Computed values

Crystal	Symmetry	Case	Theory	Remark	Result
amorphous oxide with a metal composition of In:Ga:Zn = 3:1:1	-	O atom (of a hydroxyl; neighbours Ga at 1.93 Å (which has 5 O), Ga at 2.11 Å (6 O), In at 2.62 Å (6 O); H at 0.982 Å; 0.98 Å from the defect) at interstitial H (charge +1; as a hydroxyl; nearest metals Ga at 2.4 Å, In at 2.6 Å, Ga at 2.6 Å, In at 2.9 Å and In at 2.9 Å)	HSE06 ΔSCF on r2SCAN geometries	a learned potential made the glass; without the cell's charged background, about 0.2 eV higher per unit of positive charge	E_B(O 1s) − ⟨E_B(O 1s, defect-free film)⟩ 1.11 eV
amorphous InGaZnO4	-	hydroxyl's O at interstitial H (charge -1; with two electrons trapped on metals)	HSE06 ΔSCF on r2SCAN geometries	a learned potential made the glass; without the cell's charged background, about 0.2 eV higher per unit of positive charge; some sites may ionize in a larger cell; some sites aren't minima in HSE06; most sites include a lasting rearrangement of the glass; most sites are probably less stable than at charge +1	ΔE_B(O 1s) relative to the O average in the defect-free film (mean of 64 sites) 1.08 eV; ΔBE(O 1s) relative to the O mean in the defect-free film (min of 64 sites) -0.04 eV; highest of 64 site-resolved oxygen 1s binding-energy shifts, with the oxygen mean in the defect-free film taken as zero 2.22 eV; mean shift in O 1s core-electron binding energy (ΔCEBE) across the 5 sites whose first coordination shell is 2 Ga, measured from the O average in the defect-free film 1.44 eV
amorphous gallium-zinc oxide (1:1 Ga:Zn)	-	O atom (of a hydroxyl; neighbours Ga at 1.88 Å (which has 4 O), Ga at 1.90 Å (4 O); H at 1.003 Å; 1.0 Å from the defect) at interstitial H (charge +1; as a hydroxyl; nearest metals Ga at 2.4 Å, Ga at 2.5 Å, Zn at 2.8 Å, Zn at 2.8 Å and Ga at 3.0 Å)	LAK ΔSCF on r2SCAN geometries	a learned potential made the glass; without the cell's charged background, about 0.2 eV higher per unit of positive charge	E_B(O 1s) − ⟨E_B(O 1s, defect-free film)⟩ 2.32 eV
bare Ru(0001)	-	O atom (bonded to C; one of 2 alike) of intact adsorbed dicobalt hexacarbonyl tert-butylacetylene, coverage 0.63 per nm²	PBEsol ΔSCF on r2SCAN+rVV10 geometries	not checked against measurements; partly dissociated, with a bond stretched by over 18%; a charge-transfer final state, so the main line may lie higher	ΔE_B(O 1s) + Φ(adsorbate-free surface), relative to gaseous Co2(CO)6(HC≡CtBu), O bonded to C -1.94 eV
HfO₂ on Si(001) with an interfacial SiO₂ layer	-	O atom (bonded to 2 Si at 1.62 Å with an angle of 147°; 3.4 Å from the defect's centre; 2.5 Å into the amorphous SiO2 from the Si/SiO2 interface at the channel's upper face) at a Si dangling bond (backed by two Si and one O) with added NH2 (charge 0; 0.2 Å into the amorphous SiO2 from the Si/SiO2 interface at the channel's upper face) in a stack	HSE06 ΔSCF	atoms' shifts narrowly missed their lab check; one small model of the interface	XPS binding-energy shift of O 1s from the same atom's defect-free value 0.10 eV
HfO₂(1̄11) (monoclinic, hydroxylated, 2.3 terminal OH nm⁻² + 2.3 bridging OH nm⁻²)	-	O atom (in C9H21O3Ti; bonded to C and Ti) of the adsorbed product of the step O-H* + Ti(OiPr)4 → O-Ti(OiPr)3* + iPrOH, coverage 0.76 per nm²	HSE06 ΔSCF on r2SCAN+rVV10 geometries	not checked against measurements; the product may have lower forms	ΔE_B O 1s vs. gas-phase Ti(OiPr)4 O bonded to C and Ti -0.07 eV
amorphous indium-zinc oxide (2:1 In:Zn)	-	O atom (of a hydroxyl; neighbours Zn at 2.03 Å (which has 4 O), In at 2.17 Å (6 O), In at 2.40 Å (6 O); H at 1.000 Å; 1.0 Å from the defect) at two interstitial H from a split H2 (charge 0; as one H on metal and a hydroxyl; the metals nearest to either H are Zn at 1.6 Å, Zn at 2.4 Å, In at 2.5 Å, Zn at 2.6 Å and In at 2.7 Å)	r2SCAN ΔSCF	a learned potential made the glass	E_B(O 1s) − ⟨E_B(O 1s, defect-free film)⟩ 1.72 eV
amorphous oxide with a metal composition of In:Ga:Zn = 5:1:6	-	O atom (of a hydroxyl; neighbours Ga at 1.96 Å (which has 5 O), In at 2.18 Å (6 O), Zn at 2.33 Å (5 O); H at 0.974 Å; 0.97 Å from the defect) at interstitial H (charge -1; as a hydroxyl; nearest metals Zn at 2.4 Å, Zn at 2.4 Å, Zn at 2.4 Å, Ga at 2.6 Å and In at 2.7 Å)	LAK ΔSCF on r2SCAN geometries	a learned potential made the glass; it may ionize in a larger cell; metals trap two of the electrons, and in HSE06 such forms are almost never as stable as charge +1; includes a lasting rearrangement of the glass; without the cell's charged background, about 0.2 eV higher per unit of positive charge	E_B(O 1s) − ⟨E_B(O 1s, defect-free film)⟩ 1.93 eV
amorphous Ga-Zn oxide (Ga:Zn = 1:5)	-	O atom (neighbours Ga at 1.83 Å (which has 4 O), Zn at 2.04 Å (4 O), Zn at 2.08 Å (4 O), Zn at 2.23 Å (5 O); 3.88 Å from the defect) at an O vacancy (charge +2; the missing O was bonded to 4 Zn; nearest metals Zn at 1.6 Å, Zn at 1.9 Å, Zn at 2.2 Å, Zn at 2.5 Å and Zn at 3.1 Å)	HSE06 ΔSCF on r2SCAN geometries	not checked against measurements; a learned potential made the glass; includes a lasting rearrangement of the glass; without the cell's charged background, about 0.2 eV higher per unit of positive charge	E_B(O 1s) − ⟨E_B(O 1s, defect-free film)⟩ -0.08 eV
amorphous indium-gallium oxide (2:1 In:Ga)	-	O atom (neighbours Ga at 1.87 Å (which has 4 O), Ga at 1.92 Å (5 O), In at 2.10 Å (6 O); 2.48 Å from the defect) at an O vacancy (charge +2; the missing O was bonded to 1 In and 2 Ga; nearest metals Ga at 2.1 Å, In at 2.2 Å, Ga at 2.6 Å, Ga at 2.8 Å and In at 3.6 Å)	HSE06 ΔSCF on r2SCAN geometries	not checked against measurements; a learned potential made the glass; includes a lasting rearrangement of the glass; without the cell's charged background, about 0.2 eV higher per unit of positive charge	E_B(O 1s) − ⟨E_B(O 1s, defect-free film)⟩ 0.48 eV
amorphous-phase In₂O₃	-	O atom (of a hydroxyl; neighbours In at 2.19 Å (which has 5 O), In at 2.31 Å (6 O), In at 2.47 Å (5 O); H at 0.974 Å; 0.97 Å from the defect) at interstitial H (charge +1; as a hydroxyl; nearest metals In at 2.6 Å, In at 2.7 Å, In at 3.1 Å, In at 3.3 Å and In at 3.4 Å)	HSE06 ΔSCF on r2SCAN geometries	a learned potential made the glass; includes a lasting rearrangement of the glass; without the cell's charged background, about 0.2 eV higher per unit of positive charge	E_B(O 1s) − ⟨E_B(O 1s, defect-free film)⟩ 1.19 eV
Ta(110) (clean surface)	-	O atom (in CO; bonded to C, and to 3 Ta of the surface) of reacted CO2 (split into CO (on Ta) and O (on Ta)), coverage 0.81 per nm²	RPBE ΔSCF on r2SCAN+rVV10 geometries	not checked against measurements; other products may be lower	O 1s binding energy shift relative to O bonded to C in gas-phase CO₂ (work function of the adsorbate-free surface added) -4.25 eV
baddeleyite (ZrO₂)	-	Ge–Al defect pair (Ge_Zr–Al_Zr), charge -1, atom: O with 1 Al at 1.92 Å and 2 Zr at 2.13 to 2.17 Å, 1.9 Å from the defect	PBEsol ΔSCF on r2SCAN geometries	such values missed their lab check	O 1s core-level shift relative to the same site in the perfect crystal -0.70 eV; O 1s core-level shift with respect to the site-averaged pristine bulk value -0.48 eV
amorphous gallium-zinc oxide (1:2 Ga:Zn)	-	O atom (neighbours Ga at 1.87 Å (which has 4 O), Zn at 1.89 Å (3 O), Zn at 1.92 Å (3 O); 2.69 Å from the defect) at an O vacancy holding one H (charge +1; as H on metal; the missing O was bonded to 1 Ga and 2 Zn; nearest metals Ga at 1.8 Å, Zn at 1.9 Å, Zn at 2.4 Å, Zn at 3.3 Å and Zn at 3.4 Å)	HSE06 ΔSCF on r2SCAN geometries	not checked against measurements; a learned potential made the glass; without the cell's charged background, about 0.2 eV higher per unit of positive charge	E_B(O 1s) − ⟨E_B(O 1s, defect-free film)⟩ 0.14 eV
amorphous Ga-Zn oxide (Ga:Zn = 5:1)	-	O atom (of a hydroxyl; neighbours Ga at 1.92 Å (which has 5 O), Ga at 1.94 Å (4 O); H at 0.988 Å; 0.99 Å from the defect) at an O vacancy holding two H (charge +2; as one H on metal and a hydroxyl; the missing O was bonded to 3 Ga; nearest metals Ga at 1.9 Å, Ga at 2.0 Å, Ga at 2.1 Å, Zn at 3.0 Å and Ga at 3.1 Å)	HSE06 ΔSCF on r2SCAN geometries	a learned potential made the glass; without the cell's charged background, about 0.2 eV higher per unit of positive charge	E_B(O 1s) − ⟨E_B(O 1s, defect-free film)⟩ 1.18 eV
amorphous oxide with a metal composition of In:Ga:Zn = 2:1:2	-	O atom (neighbours In at 2.03 Å (which has 4 O), Zn at 2.05 Å (3 O), In at 2.13 Å (5 O), In at 2.29 Å (6 O); 2.96 Å from the defect) at an O vacancy with one H 2.2 Å away (charge -1; as H on metal; the missing O was bonded to 1 In and 3 Zn; the metals nearest to the vacant site are Zn at 1.5 Å, In at 1.9 Å, Zn at 2.4 Å, Zn at 2.5 Å and Zn at 3.7 Å)	LAK ΔSCF on r2SCAN geometries	not checked against measurements; a learned potential made the glass; metals trap two of the electrons, and in HSE06 such forms are almost never as stable as charge +1; without the cell's charged background, about 0.2 eV higher per unit of positive charge	E_B(O 1s) − ⟨E_B(O 1s, defect-free film)⟩ 0.19 eV
metal-insulator-metal stack (amorphous HfO₂, Ti₃AlC(001) electrodes)	-	O atom (bonded to 3 Hf at 2.03 to 2.27 Å and 1 La at 2.28 Å; bonded to the added La; 3.4 Å into the amorphous HfO2 from the electrode's outer plane) at La on Hf's site (2.7 Å into the amorphous HfO2 from the electrode's outer plane) in a stack	LAK ΔSCF on r2SCAN geometries	atoms' shifts narrowly missed their lab check; one small model of the interface; the stack's own moments are left out	XPS binding-energy shift of O 1s from the same atom's defect-free value -0.26 eV
HfO2/SiO2 on Si0.75Ge0.25(001) strained to Si	-	O atom (bonded to 2 Si at 1.58 to 1.74 Å with an angle of 141°; 2.7 Å from the defect's centre; 2.5 Å into the amorphous SiO2 from the Si0.75Ge0.25/SiO2 interface at the channel's upper face) at a Si dangling bond (backed by one Ge, one O and one Si) with added O (charge -1; 0.3 Å into the amorphous SiO2 from the Si0.75Ge0.25/SiO2 interface at the channel's upper face) in a stack	r2SCAN ΔSCF on HSE06 geometries	atoms' shifts narrowly missed their lab check; one small model of the interface; the alloy is an ordered stand-in	O 1s XPS chemical shift from the mean line inside the amorphous SiO₂ on the top face of the channel in the defect-free stack -1.81 eV
layer of (001)-oriented m-HfO₂ with an amorphous SiO₂ underlayer	-	O atom (bonded to 2 Si at 1.62 to 1.63 Å with an angle of 146°; 4.3 Å from the defect's centre; 3.6 Å into the amorphous SiO2 from the interface) at an O vacancy (charge +2; 6.2 Å into the amorphous SiO2 from the interface) in a stack	r2SCAN ΔSCF on HSE06 geometries	atoms' shifts narrowly missed their lab check; one small model of the interface; includes a wider rearrangement of the stack; atoms move off their sites; not converged with the cell's size	XPS binding-energy shift of O 1s from the same atom's defect-free value 0.70 eV
Si₄O₅N₂/Si(001) interface	-	added O atom (bonded to 2 Si at 1.63 Å with an angle of 148°; 0.6 Å into the Si from the interface) at a regular Si-Si bond with added O (charge 0; 0.9 Å into the Si from the interface) in a stack	r2SCAN ΔSCF on HSE06 geometries	atoms' shifts narrowly missed their lab check; one small model of the interface; includes this model's interface dipole	O 1s core-level shift with respect to the mean binding energy in the interior of a-Si₄O₅N₂ without the defect -1.11 eV
amorphous In-Ga-Zn oxide (In:Ga:Zn = 3:2:1)	-	O atom (neighbours Zn at 2.00 Å (which has 3 O), Zn at 2.10 Å (4 O), In at 2.10 Å (4 O), In at 2.35 Å (5 O); 2.47 Å from the defect) at an O vacancy holding two H (charge 0; as two H on metals; the missing O was bonded to 1 In, 1 Ga and 1 Zn; nearest metals Ga at 1.8 Å, Zn at 1.9 Å, In at 2.2 Å, Ga at 3.2 Å and Ga at 3.5 Å)	HSE06 ΔSCF on r2SCAN geometries	not checked against measurements; a learned potential made the glass	E_B(O 1s) − ⟨E_B(O 1s, defect-free film)⟩ 0.11 eV
GaN(0001) with an overlayer of Al₂O₃	-	O atom (bonded to 3 Al at 1.79 to 1.85 Å; 2.6 Å from the defect's centre; 1.1 Å into the amorphous Al2O3 from the interface at the N face (000-1) of GaN) at an N vacancy (charge +1; 0.9 Å into the GaN from the interface at the N face (000-1) of GaN) in a stack	r2SCAN ΔSCF on HSE06 geometries	atoms' shifts narrowly missed their lab check; one small model of the interface; the glass has partly ordered	XPS binding-energy shift of O 1s from the same atom's defect-free value 0.86 eV
HfZrO₄	Pc, no. 7	Si–N defect pair (Si_Hf–N_O), polar orthorhombic phase, Hf and Zr in alternate (001) planes, charge +3, on the O site with 2 Hf at 2.04 to 2.13 Å and 1 Zr at 2.17 Å, atom: O with 1 N at 1.47 Å, 1 Hf at 2.12 Å and 1 Zr at 2.35 Å, 1.5 Å from the defect	HSE06 ΔSCF on r2SCAN geometries	such values missed their lab check	O 1s core-level shift relative to the same site in the perfect crystal 2.27 eV; O 1s core-level shift with respect to the site-averaged pristine bulk value 2.03 eV
α-Al2O3	R-3c	Si on Al's site next to interstitial O, charge -3, atom: O with 4 Al at 1.77 to 2.02 Å and 3 O at 2.15 to 2.30 Å, part of the defect	HSE06 ΔSCF on r2SCAN geometries	such values missed their lab check	ΔE_B(O 1s) relative to the perfect crystal -2.52 eV